DFT results

formula & symmetry & case & method & remark & result \\
\hline
β-Ga$_{2}$O$_{3}$ & - & Li–Sn complex ($\mathrm{Li_{Ga}}$–$\mathrm{Sn_{Ga}}$), charge +1, spin 1, on the Ga site with 4 O at a mean 1.84 Å and the Ga site with 6 O at a mean 2.00 Å, about Cs symmetry, nucleus: O with 3 Ga at 1.85 to 1.96 Å, 2.51 Å from the atom with the most spin, mean of 2 alike & DD-PBE0 on HSE06 geometries & - & a$_{iso}$(¹⁷O) -15.2 MHz; axial component of the ¹⁷O hyperfine tensor, (A∥ − A$_{iso}$)/2 -9.76 MHz; ¹⁷O nuclear quadrupole coupling e²Qq/h 3.88 MHz; atomic spin population (Voronoi partitioning) 0.108 electrons \\
alpha-Al$_{2}$O$_{3}$ & - & F–Hf complex ($\mathrm{F_{O}}$–$\mathrm{Hf_{Al}}$), charge -1, spin 1/2, about C1 symmetry, nucleus: O with 4 Al at 1.87 to 2.01 Å, 3.32 Å from the atom with the most spin & PBEsol on HSE06 geometries & - & a$_{iso}$(¹⁷O) -45.7 MHz; axial component of the ¹⁷O hyperfine tensor, (A∥ − A$_{iso}$)/2 -6.03 MHz; ¹⁷O nuclear quadrupole coupling e²Qq/h 2.32 MHz; atomic spin population (Voronoi partitioning) 0.062 electrons \\
monoclinic HfO$_{2}$ & - & Br substitutional on O ($\mathrm{Br_{O}}$), charge +2, spin 1/2, on the O site with 3 Hf at a mean 2.08 Å, about C1 symmetry, nucleus: O with 3 Hf at 2.12 to 2.30 Å and 1 Br at 2.34 Å, with the most spin & HSE06 & this charge is never the stable one & a$_{iso}$(¹⁷O) -52.6 MHz; axial component of the ¹⁷O hyperfine tensor, (A∥ − A$_{iso}$)/2 -92.7 MHz; ¹⁷O nuclear quadrupole coupling e²Qq/h -9.11 MHz; electric field gradient asymmetry parameter 0.18; atomic spin population (Voronoi partitioning) 0.570 electrons; N$_{s}$↑ − N$_{s}$↓ in the atom's PAW sphere 0.010 electrons \\
alpha-quartz SiO2 & P3221 & P on Si's site next to Zr on Si's site, charge 0, spin 1/2, about C1 symmetry, nucleus: O with 1 Si at 1.63 Å, 1 P at 1.73 Å and 1 Zr at 2.76 Å, 1.73 Å from the atom with the most spin & DD-PBE0 on HSE06 geometries & this charge is never the stable one & a$_{iso}$(¹⁷O) -159 MHz; axial component of the ¹⁷O hyperfine tensor, (A∥ − A$_{iso}$)/2 -28.0 MHz; ¹⁷O nuclear quadrupole coupling e²Qq/h -5.94 MHz; atomic spin population (Voronoi partitioning) 0.173 electrons \\
HfZrO$_{4}$ & Pc, No. 7 & La–Ta complex ($\mathrm{La_{Zr}}$–$\mathrm{Ta_{Hf}}$), polar orthorhombic phase, Hf and Zr in alternate (001) planes, charge +1, spin 1/2, about C1 symmetry, nucleus: O with 2 Zr at 2.03 to 2.18 Å and 1 Hf at 2.13 Å, 4.56 Å from the atom with the most spin & r²SCAN on HSE06 geometries & a lower, rearranged state exists; in a test radical the isotropic part was over 25% off the all-electron value & a$_{iso}$(¹⁷O) -3.88 MHz; axial component of the ¹⁷O hyperfine tensor, (A∥ − A$_{iso}$)/2 -4.29 MHz \\
monoclinic ZrO$_{2}$ & P2$_{1}$/c, No. 14 & Ru substitutional on Zr ($\mathrm{Ru_{Zr}}$), charge +1, spin 3/2, about C1 symmetry, nucleus: O with 1 Ru at 1.93 Å and 2 Zr at 2.12 Å, 1.93 Å from the atom with the most spin & DD-PBE0 on HSE06 geometries & - & a$_{iso}$(¹⁷O) -3.40 MHz; axial component of the ¹⁷O hyperfine tensor, (A∥ − A$_{iso}$)/2 -4.34 MHz; ¹⁷O nuclear quadrupole coupling e²Qq/h -4.66 MHz; atomic spin population (Voronoi partitioning) 0.096 electrons \\
rutile GeO2 & P42/mnm & Al on Ge's site next to N on O's site, charge +1, spin 1/2, about C1 symmetry, nucleus: O with 3 Ge at 1.85 to 1.92 Å, 2.5 Å from the atom with the most spin & r²SCAN on HSE06 geometries & this charge is never the stable one; in a test radical the isotropic part was over 25% off the all-electron value & a$_{iso}$(¹⁷O) -5.61 MHz; axial component of the ¹⁷O hyperfine tensor, (A∥ − A$_{iso}$)/2 -3.76 MHz \\
rock-salt MgO & - & Zr substitutional on Mg ($\mathrm{Zr_{Mg}}$), charge 0, spin 1, about D4h symmetry, nucleus: O with 6 Mg at 2.10 to 2.11 Å, 3.64 Å from the atom with the most spin, mean of 8 alike & r²SCAN on HSE06 geometries & in a test radical the isotropic part was over 25% off the all-electron value & a$_{iso}$(¹⁷O) -0.42 MHz; axial component of the ¹⁷O hyperfine tensor, (A∥ − A$_{iso}$)/2 -0.28 MHz \\
hafnon (HfSiO$_{4}$) & - & B–Si complex ($\mathrm{B_{Si}}$–$\mathrm{Si_{Hf}}$), charge -2, spin 1/2, about Cs symmetry, nucleus: O with 1 Si at 1.63 Å and 2 Hf at 2.08 to 2.34 Å, 4.71 Å from the atom with the most spin & DD-PBE0 on HSE06 geometries & - & a$_{iso}$(¹⁷O) -8.16 MHz; axial component of the ¹⁷O hyperfine tensor, (A∥ − A$_{iso}$)/2 -1.03 MHz; ¹⁷O nuclear quadrupole coupling e²Qq/h -2.90 MHz; atomic spin population (Voronoi partitioning) 0.006 electrons \\
cubic Y2O3 & Ia-3 & Ca on Y's site next to interstitial H, charge -1, spin 1/2, on the Y site with 6 O at a mean 2.28 Å, about C1 symmetry, nucleus: O with 4 Y at 2.24 to 2.34 Å and 1 H at 2.54 Å, 2.54 Å from the atom with the most spin, mean of 2 alike & r²SCAN on HSE06 geometries & this charge is never the stable one; in a test radical the isotropic part was over 25% off the all-electron value & a$_{iso}$(¹⁷O) -13.1 MHz; axial component of the ¹⁷O hyperfine tensor, (A∥ − A$_{iso}$)/2 -7.25 MHz \\
rutile TiO$_{2}$ & P4$_{2}$/mnm, No. 136 & Pd substitutional on Ti ($\mathrm{Pd_{Ti}}$), charge -2, spin 1, about D2h symmetry, nucleus: O with 2 Ti at 1.86 Å and 1 Pd at 2.10 Å, 2.1 Å from the atom with the most spin, mean of 2 alike & HSE06 & - & a$_{iso}$(¹⁷O) -38.6 MHz; axial component of the ¹⁷O hyperfine tensor, (A∥ − A$_{iso}$)/2 -3.38 MHz; ¹⁷O nuclear quadrupole coupling e²Qq/h -2.78 MHz; electric field gradient asymmetry parameter 0.36; atomic spin population (Voronoi partitioning) 0.049 electrons; N$_{s}$↑ − N$_{s}$↓ in the atom's PAW sphere 0.009 electrons \\
tetragonal SrTiO$_{3}$ & I4/mcm, No. 140 & Os substitutional on Ti ($\mathrm{Os_{Ti}}$), charge 0, spin 1, about C1 symmetry, nucleus: O with 1 Os at 1.93 Å, 1 Ti at 2.04 Å and 2 Sr at 2.68 Å, 1.93 Å from the atom with the most spin & DD-PBE0 on HSE06 geometries & some of the distortion may be the host's own & a$_{iso}$(¹⁷O) -3.69 MHz; axial component of the ¹⁷O hyperfine tensor, (A∥ − A$_{iso}$)/2 6.90 MHz; ¹⁷O nuclear quadrupole coupling e²Qq/h -3.29 MHz; atomic spin population (Voronoi partitioning) 0.177 electrons \\